First-principles data

Hf2Ti2N4SO (space group Amm2) / WC (remark: doubtful: it includes the strain energy of another functional's geometry) / mixing energy relative to HfTiN2O and HfTiN2S in the I4mm structure: 62.90 meV/atom